Computed values

aluminum vacancy at the aluminum-terminated (101) face of Al₃Hf in the D022 structure, ideal cut, lowest-energy termination by r2SCAN + transition-state theory with r2SCAN vibrations (remark: this method missed its lab check on pure metals' adatoms) → log10 of the surface-defect hopping diffusivity in cm²/s at 300 °C, parallel to [010] -6.6, base-10 logarithm of the surface mass-transport coefficient δD in cm³ s⁻¹ in the [010] direction at 100 °C, stoichiometric material -19.3, base-10 logarithm of the surface mass-transport coefficient δD in cm³ s⁻¹ in the [010] direction at 300 °C, stoichiometric material -15.9, base-10 logarithm of the surface mass-transport coefficient δD in cm³ s⁻¹ in the [010] direction at 400 °C, stoichiometric material -14.9
Zr₂Si (space group I4/mcm), zirconium-on-silicon-site plus silicon monovacancy pair by r2SCAN + transition-state theory with r2SCAN vibrations (remark: this method missed its lab check on diffusion in compounds; a lower path may exist) → lg D of the defect itself, ⊥ c, 300 °C, D in cm² s⁻¹ -46.2
Al₃Ir (space group P6₃/mmc), native Ir interstitial by RPBE + transition-state theory with r2SCAN vibrations (remark: the same calculation in r2SCAN missed its lab check on diffusion in compounds; a lower path may exist; may depend on the cell's size; may not be converged with the cell's size; the crystal distorts easily, so it may depend on the cell; an unusually large prefactor, for which the harmonic approximation is untested) → log10 Dd ∥ c (defect diffusivity in cm²/s, T = 300 °C) -18.2
Al8Mo3 (space group C2/m), Mo vacancy, cell with β = 101° by RPBE + transition-state theory with r2SCAN vibrations (remark: the same calculation in r2SCAN missed its lab check on diffusion in compounds; a lower path may exist; uses lower magnetic states in which it wasn't relaxed; the path runs obliquely to this direction) → log10 of the defect diffusion coefficient along the a axis in cm²/s at 300 °C -35.8
Si vacancy on the Y-terminated (010) surface of CrB-type YSi, ideal cut, lowest-energy termination by PBEsol + transition-state theory with r2SCAN vibrations (remark: the same calculation in r2SCAN missed its lab check on pure metals' adatoms; uses lower magnetic states in which it wasn't relaxed; this ideal face wouldn't be stable in equilibrium) → log10 of the surface-defect hopping diffusivity in cm²/s at 300 °C, parallel to [001] -25.4, base-10 logarithm of the surface mass-transport coefficient δD in cm³ s⁻¹ in the [001] direction at 100 °C, stoichiometric material -71.1, base-10 logarithm of the surface mass-transport coefficient δD in cm³ s⁻¹ in the [001] direction at 300 °C, stoichiometric material -49.1, base-10 logarithm of the surface mass-transport coefficient δD in cm³ s⁻¹ in the [001] direction at 400 °C, stoichiometric material -43.0
CuAl (space group C2/m), native Cu interstitial, cell with β = 125° by RPBE + transition-state theory with r2SCAN vibrations (remark: the same calculation in r2SCAN missed its lab check on diffusion in compounds; the path runs obliquely to this direction) → log10 Dd ∥ c (defect diffusivity in cm²/s, T = 300 °C) -13.2
HfAl (space group Cmcm), hafnium-on-aluminum-site plus aluminum monovacancy pair by RPBE + transition-state theory with r2SCAN vibrations (remark: the same calculation in r2SCAN missed its lab check on diffusion in compounds; a lower path may exist) → log₁₀ of the defect's own diffusivity parallel to b (cm²/s, not multiplied by defect concentration) at 300 °C -20.4
Al₃Ni (space group Pnma), native Ni interstitial by RPBE + transition-state theory with r2SCAN vibrations (remark: the same calculation in r2SCAN missed its lab check on diffusion in compounds) → log10 Dd ∥ c (defect diffusivity in cm²/s, T = 300 °C) -12.5
Pt2Si (space group I4/mmm), Pt on Si's site paired with one Si vacancy by PBEsol + transition-state theory with r2SCAN vibrations (remark: the same calculation in r2SCAN missed its lab check on diffusion in compounds; a lower path may exist) → log10 Dd ∥ c (defect diffusivity in cm²/s, T = 300 °C) -24.3
Si vacancy on Mo/Si-terminated A15 Mo3Si(100), ideal cut, lowest-energy termination by PBEsol + transition-state theory with r2SCAN vibrations (remark: the same calculation in r2SCAN missed its lab check on pure metals' adatoms; a lower path may exist) → log10 defect diff. coeff. (cm²/s) at 300 °C (faster of two orthogonal in-plane axes) -23.8, log10 of the larger surface mass-transport diffusivity δD (cm³/s) of two orthogonal in-plane directions, at 100 °C for a crystal of stoichiometric composition -82.9, log10 of the larger surface mass-transport diffusivity δD (cm³/s) of two orthogonal in-plane directions, at 300 °C for a crystal of stoichiometric composition -56.4, log10 of the larger surface mass-transport diffusivity δD (cm³/s) of two orthogonal in-plane directions, at 400 °C for a crystal of stoichiometric composition -49.0
Zr adatom on Al-terminated D023 Al3Zr(001), ideal cut, lowest-energy termination by PBEsol + transition-state theory with r2SCAN vibrations (remark: the same calculation in r2SCAN missed its lab check on pure metals' adatoms; its lowest form is Zr on Al's site plus Al adatom; this ideal face wouldn't be stable in equilibrium) → log10 of the defect diffusion coefficient in cm²/s at 300 °C -20.8, log10 of the mass-transfer surface diffusivity δs·Ds in cm^3/s at 100 °C, stoichiometric composition -54.0, log10 of the mass-transfer surface diffusivity δs·Ds in cm^3/s at 300 °C, stoichiometric composition -38.6, log10 of the mass-transfer surface diffusivity δs·Ds in cm^3/s at 400 °C, stoichiometric composition -34.4
Al_ad on Al-terminated OsAl(100) (CsCl type), ideal cut, lowest-energy termination by RPBE + transition-state theory with r2SCAN vibrations (remark: the same calculation in r2SCAN missed its lab check on pure metals' adatoms; uses lower magnetic states in which it wasn't relaxed) → log10 of the defect diffusion coefficient in cm²/s at 300 °C -6.8, log10 of the mass-transfer surface diffusivity δs·Ds in cm^3/s at 100 °C, stoichiometric composition -31.5, log10 of the mass-transfer surface diffusivity δs·Ds in cm^3/s at 300 °C, stoichiometric composition -23.6, log10 of the mass-transfer surface diffusivity δs·Ds in cm^3/s at 400 °C, stoichiometric composition -21.4
Hf atom adsorbed on Hf–Si-terminated C49-HfSi₂(001), ideal cut by PBEsol + transition-state theory with r2SCAN vibrations (remark: the same calculation in r2SCAN missed its lab check on pure metals' adatoms; its lowest form is Hf on Si's site plus Si adatom; a lower path may exist; uses lower magnetic states in which it wasn't relaxed; this ideal face wouldn't be stable in equilibrium) → log10 of the single-defect diffusivity transverse to [100] in cm² s⁻¹ at 300 °C -29.9, lg(δD) for surface mass transport, δD in cm³/s, T = 100 °C, across [100], stoichiometric crystal -80.4, lg(δD) for surface mass transport, δD in cm³/s, T = 300 °C, across [100], stoichiometric crystal -55.2, lg(δD) for surface mass transport, δD in cm³/s, T = 400 °C, across [100], stoichiometric crystal -48.2
Cu vacancy on Al-terminated D513 Cu2Al3(0001), top atoms shifted to the lowest form found in the cut's own cell by PBEsol + transition-state theory with r2SCAN vibrations (remark: the same calculation in r2SCAN missed its lab check on pure metals' adatoms; its lowest form is Al vacancy plus Al on Cu's site; a lower path may exist; this form of the face wouldn't be stable in equilibrium; an unusually large prefactor, for which the harmonic approximation is untested) → log10 of the defect diffusion coefficient in cm²/s at 300 °C -12.9, log10 of the mass-transfer surface diffusivity δs·Ds in cm^3/s at 100 °C, stoichiometric composition -36.9, log10 of the mass-transfer surface diffusivity δs·Ds in cm^3/s at 300 °C, stoichiometric composition -26.6, log10 of the mass-transfer surface diffusivity δs·Ds in cm^3/s at 400 °C, stoichiometric composition -23.7
Ru2Si (space group Pnma), Ru on Si's site paired with one Si vacancy by r2SCAN + transition-state theory with r2SCAN vibrations (remark: this method missed its lab check on diffusion in compounds; its lowest form is Ru vacancy plus 2 × Ru on Si's site; a lower path may exist) → log₁₀ of the defect's own diffusivity parallel to b (cm²/s, not multiplied by defect concentration) at 300 °C -32.8
ZrSi (space group Cmcm), V_Zr-V_Si divacancy by r2SCAN + transition-state theory with r2SCAN vibrations (remark: this method missed its lab check on diffusion in compounds) → log10 of the defect diffusion coefficient along the a axis in cm²/s at 300 °C -19.3